Calculated properties

wurtzite AlN (space group P63mc), Hf on Al's site, charge 0, spin 1/2, about Cs symmetry, nucleus: Al with 4 N at 1.90 to 1.92 Å, 2.98 Å from the atom with the most spin, mean of 2 alike by HSE06 -> quadrupole coupling eQVzz/h of ²⁷Al -1.78 MHz, field-gradient asymmetry η 0.68, net spin on the atom (in its Voronoi cell) 0.121 electrons, net s spin on the atom (in its PAW sphere) 0.001 electrons, net p spin on the atom (in its PAW sphere) 0.014 electrons, net d spin on the atom (in its PAW sphere) 0.013 electrons